LDA (VWN) run on ScHfNi (P4/nmm), on the lattice of YHfNi finished: density of states within about 0.2 eV of the Fermi level = 1.081 states/eV per atom